Calculated properties

Calculations on interstitial H in amorphous In-W-Zn-O with an In:W:Zn atomic ratio of 3:1:2 (charge +1, hydroxyl O bonded to In at 2.12, 2.21 and 2.33 Å, next O at 1.69 Å from H) with DFT (r2SCAN) (remark: a learned potential made the glass; this method's wavenumbers just missed their lab check) yield a harmonic ν(O-H) of 3057 cm⁻¹, a length of the O–H bond of 0.998 Å and a Bader charge of the hydrogen atom of 0.62 e.